Calculated properties

Formula  Symmetry  System  Functional  Remark  Result
δ′-niobium nitride (101̄0) surface  -  7.7-Å-thick slab  DFT-PBE  -  mean distance to the nearest neighbour 2.156 Å; distance between the film's outermost nuclei 6.455 Å; shortest distance between two atoms 2.127 Å
cuprite-type silver oxide (111) surface  -  10.7-Å-thick slab  DFT (LDA)  -  mean distance to the nearest neighbour 2.012 Å; distance between the film's outermost nuclei 9.339 Å; shortest distance between two atoms 1.987 Å
ordered Zr₀.₅Ti₀.₅Si₂ (110) surface  #22  4.3-Å-thick slab  DFT-PBEsol  -  mean distance to the nearest neighbour 2.463 Å; distance between the film's outermost nuclei 3.001 Å; shortest distance between two atoms 2.390 Å
wurtzite magnesium telluride (112̄0) surface  -  6.8-Å-thick slab  DFT (r2SCAN)  -  mean distance to the nearest neighbour 2.739 Å; distance between the film's outermost nuclei 4.878 Å; shortest distance between two atoms 2.715 Å
monoclinic GaAlO3  C2/m  (001) surface, 11.0 Å film  DFT (LDA)  -  mean distance to the nearest neighbour 1.832 Å; distance between the film's outermost nuclei 9.639 Å; shortest distance between two atoms 1.806 Å
Zn₂NCl  #160  2D slab, layer number N = 1  PBE+D3(BJ)  -  mean distance to the nearest neighbour 2.057 Å; height between the outermost atoms 3.495 Å; lattice constant a 3.447 Å
CoCuAl₂ intermetallic  #123  (110) surface, 4.0-Å-thick slab  DFT-PBEsol  -  mean distance to the nearest neighbour 2.472 Å; distance between the film's outermost nuclei 2.058 Å; shortest distance between two atoms 2.445 Å
FeB-type YNi (010) surface  #62  6.1-Å-thick slab  DFT-PBEsol  -  mean distance to the nearest neighbour 2.579 Å; distance between the film's outermost nuclei 3.958 Å; shortest distance between two atoms 2.400 Å
ordered W₀.₅Mo₀.₅Te₂  #31  2D slab, thickness of 2 layers  PBE+D3(BJ)  -  mean distance to the nearest neighbour 2.740 Å; height between the outermost atoms 10.98 Å; mean spacing of the layers 6.825 Å
YAuGe (yttrium gold germanide)  #186  (112̄0) surface, 4.5-Å-thick slab  DFT-PBE  -  mean distance to the nearest neighbour 2.776 Å; distance between the film's outermost nuclei 2.528 Å; shortest distance between two atoms 2.694 Å
Zr₂InC MAX phase (101̄0) surface  -  8.7-Å-thick slab  DFT-PBEsol  -  mean distance to the nearest neighbour 2.442 Å; distance between the film's outermost nuclei 7.655 Å; shortest distance between two atoms 2.191 Å
WC-type tantalum arsenide (112̄0) surface  -  11.8-Å-thick slab  DFT-PBEsol  -  mean distance to the nearest neighbour 2.585 Å; distance between the film's outermost nuclei 10.76 Å; shortest distance between two atoms 2.551 Å
GaAl4P5  I-4  (100) surface, 4.3 Å film  DFT-PBEsol  -  mean distance to the nearest neighbour 2.302 Å; distance between the film's outermost nuclei 3.434 Å; shortest distance between two atoms 2.276 Å
ZrNiGe₂ (zirconium nickel germanide)  #31  (100) surface, 3.9-Å-thick slab  DFT-PBEsol  -  mean distance to the nearest neighbour 2.465 Å; distance between the film's outermost nuclei 2.567 Å; shortest distance between two atoms 2.409 Å
Cd2SeTe  P3m1  (11-20) surface, 13.3 Å film  DFT-PBEsol  -  mean distance to the nearest neighbour 2.649 Å; distance between the film's outermost nuclei 11.92 Å; shortest distance between two atoms 2.560 Å
MnMoO₄ (manganese molybdate)  #13  (001) surface, 4.7-Å-thick slab  DFT (LDA)  not the ground state  mean distance to the nearest neighbour 1.837 Å; distance between the film's outermost nuclei 3.985 Å; shortest distance between two atoms 1.809 Å
CuBiOTe (100) surface  #129  8.0-Å-thick slab  DFT-PBEsol  -  mean distance to the nearest neighbour 2.329 Å; distance between the film's outermost nuclei 6.168 Å; shortest distance between two atoms 2.117 Å
beta-Sn-type indium antimonide (100) surface  -  8.7-Å-thick slab  DFT-PBEsol  -  mean distance to the nearest neighbour 2.975 Å; distance between the film's outermost nuclei 5.916 Å; shortest distance between two atoms 2.951 Å
TiGeSi  C2/c  (001) surface, 10.8 Å film  DFT-PBEsol  -  mean distance to the nearest neighbour 2.552 Å; distance between the film's outermost nuclei 9.017 Å; shortest distance between two atoms 2.477 Å
L10 NiZn  P4/mmm  (110) surface, 7.7 Å film  DFT-PBE  -  mean distance to the nearest neighbour 2.487 Å; distance between the film's outermost nuclei 5.949 Å; shortest distance between two atoms 2.445 Å
half-Heusler niobium iron antimonide (110) surface  -  4.2-Å-thick slab  DFT (r2SCAN)  doubtful  mean distance to the nearest neighbour 2.310 Å; distance between the film's outermost nuclei 2.614 Å; shortest distance between two atoms 2.163 Å
Cd₃SSe₂ (100) surface  #119  8.6-Å-thick slab  DFT (r2SCAN)  -  mean distance to the nearest neighbour 2.555 Å; distance between the film's outermost nuclei 6.919 Å; shortest distance between two atoms 2.488 Å
TaAl intermetallic  -  slab model of the (110) surface, t_film ≈ 12 Å, surface ∥ parent {100}_cubic, outermost Al → In  DFT-PBEsol  -  mean distance to the nearest neighbour 2.803 Å; height between the outermost atoms 10.56 Å; distance from a replaced site to the nearest atom of the rest of the film 2.905 Å
RuCoSi₂ (ruthenium cobalt silicide)  #123  (110) surface, 8.1-Å-thick slab  DFT-PBEsol  -  mean distance to the nearest neighbour 2.354 Å; distance between the film's outermost nuclei 6.175 Å; shortest distance between two atoms 2.248 Å